Crystal  Case  Functional  Remark  ¹⁷O C_Q [MHz]
underdense amorphous InGaZnO4 of density 5.24 g/cm³  O atom (bonded to 1 In and 2 Ga at 1.85 to 2.18 Å), pristine structure from quench run 5  r2SCAN with semicore states  such values missed their lab check; a learned potential made the glass; the sign means little, as η is near 1  5.14